Q: What does ωB97X-D3(BJ) give for the protolytic elimination of C2H6 from Zn(C2H5)2 + N2H4 to form Zn(NH2NH)(C2H5) in the gas phase?
A: The internuclear separation of the reacting Zn–C bond in the first reactant is 1.96 Å, the Mayer bond order of the reacting Zn-C bond in the first reactant is 0.97, the Hirshfeld charge of Zn in the first reactant is 0.48 e, the separation between the H and N atoms of the second reactant's reacting bond is 1.02 Å and the MBO(H–N) for the reacting bond in the second reactant is 0.99.

Task: estimate the PBE0-D3(BJ) result for gaseous ZnEtCl.
Answer: d(Zn-C), centre to ligand 1.925 Å, d(Zn-Cl), centre to ligand 2.094 Å, intrinsic atomic orbital charge on the central Zn 1.21 e and net atomic charge of the central zinc atom by Bader partitioning 0.91 e

Task: estimate the ωB97X-D3(BJ) result for gaseous ZnPh2 (name: diphenylzinc).
Answer: Zn–C interatomic distance (central atom to ligand) 1.933 Å and angle subtended at Zn by two C atoms 180 degrees

Q: What does ωB97X-D3(BJ) give for gaseous ZnMe(OiPr) (name: isopropoxo(methyl)zinc)?
A: The Zn–C interatomic distance (central atom to ligand) is 1.926 Å, the Zn-O internuclear distance is 1.781 Å and the C–Zn–O interatomic angle is 176 degrees.

Q: What does ωB97X-D3(BJ) give for the exit-channel complex of the gas-phase AlH(CH3)2 + Zn(C2H5)2 → AlH(C2H5)(CH3) + Zn(C2H5)(CH3) ligand exchange (total electron spin 0)?
A: The Zn–C separation for the bond created by the reaction is 2.25 Å and the Mayer bond order of the Zn–C bond formed in the reaction is 0.41.

Q: What does ωB97X-D3(BJ) give for gaseous ZnMe2(NCMe) (name: (acetonitrile)dimethylzinc)?
A: The Zn–C interatomic distance (central atom to ligand) is 1.957 Å, the Zn-N internuclear distance is 2.507 Å, the angle subtended at Zn by two C atoms is 168 degrees, the minimum bond angle θ(C–Zn–N) is 95 degrees and the largest carbon–zinc–nitrogen bond angle is 97 degrees.

Q: What does PBE0-D3(BJ) give for gaseous ZnMePh?
A: The d(Zn-C), centre to ligand is 1.921 Å, the intrinsic atomic orbital charge on the central Zn is 1.18 e and the net atomic charge of the central zinc atom by Bader partitioning is 0.83 e.

Q: What does ωB97X-D3(BJ) give for gaseous ZnMe(NHtBu) (name: (tert-butylamido)(methyl)zinc)?
A: The Zn–C interatomic distance (central atom to ligand) is 1.932 Å, the Zn-N internuclear distance is 1.815 Å and the C–Zn–N interatomic angle is 180 degrees.

Q: What does ωB97X-D3(BJ) give for gaseous ZnMe(OSiMe3)⁺ (doublet, cation of: methyl(trimethylsiloxo)zinc)?
A: The Zn–C interatomic distance (central atom to ligand) is 1.913 Å, the Zn-O internuclear distance is 1.819 Å and the C–Zn–O interatomic angle is 180 degrees.

Q: What does PBE0-D3(BJ) give for gaseous ZnMeI?
A: The d(Zn-C), centre to ligand is 1.920 Å, the d(Zn-I), centre to ligand is 2.415 Å, the intrinsic atomic orbital charge on the central Zn is 1.16 e and the net atomic charge of the central zinc atom by Bader partitioning is 0.80 e.

Q: What does ωB97X-D3(BJ) give for gaseous ZnEt(OSiH3)⁻ (doublet, anion of: ethyl(siloxo)zinc)?
A: The Zn–C interatomic distance (central atom to ligand) is 2.042 Å, the Zn-O internuclear distance is 1.936 Å and the C–Zn–O interatomic angle is 116 degrees.

Q: What does ωB97X-D3(BJ) give for gaseous ZnEt(SH)⁻ (doublet, anion of: ethyl(sulfanyl)zinc)?
A: The Zn–C interatomic distance (central atom to ligand) is 2.042 Å, the Zn-S internuclear distance is 2.331 Å and the C–Zn–S interatomic angle is 117 degrees.

Q: What does ωB97X-D3(BJ) give for gaseous ZnEt(OEt)⁻ (doublet, anion of: ethoxo(ethyl)zinc) (remark: the ion is at best metastable)?
A: The Zn–C interatomic distance (central atom to ligand) is 2.036 Å, the Zn-O internuclear distance is 1.906 Å and the C–Zn–O interatomic angle is 121 degrees.

Task: estimate the ωB97X-D3(BJ) result for gaseous ZnMe(O2CH)⁺ (doublet, cation of: (formato)(methyl)zinc).
Answer: Zn–C interatomic distance (central atom to ligand) 2.192 Å, center-to-ligand d_min(Zn–O) 1.971 Å, longest Zn–O distance from the central atom to a ligand 1.976 Å, minimum bond angle θ(C–Zn–O) 144 degrees, largest carbon–zinc–oxygen bond angle 149 degrees and angle subtended at Zn by two O atoms 68 degrees

Q: What does ωB97X-D3(BJ) give for gaseous ZnMe(SiMe3)⁻ (doublet, anion of: methyl(trimethylsilyl)zinc) (remark: the ion is at best metastable)?
A: The Zn–C interatomic distance (central atom to ligand) is 2.023 Å, the Zn-Si internuclear distance is 2.420 Å and the C–Zn–Si interatomic angle is 134 degrees.

Q: What does ωB97X-D3(BJ) give for the pre-reaction complex of the gas-phase protolysis Zn(C2H5)2 + N2H4 → Zn(NH2NH)(C2H5) + C2H6 (total electron spin 0)?
A: The r(Zn–C) of the scissile bond is 1.99 Å, the Zn–C Mayer BO (bond cleaved in the reaction) is 0.93, the r(H–N) of the scissile bond is 1.01 Å, the H–N Mayer BO (bond cleaved in the reaction) is 0.98, the Zn–N separation for the bond created by the reaction is 2.32 Å and the Mayer bond order of the Zn–N bond formed in the reaction is 0.24.